Computed values

1. intermetallic NaYSn (P63/mmc, #194): r2SCAN crystallographic density Dx 4.75 g/cm^3, formation energy with respect to competing phases -4 meV per atom, energy of cohesion 3.43 eV atom⁻¹, DOS(EF) 0.09 per eV per atom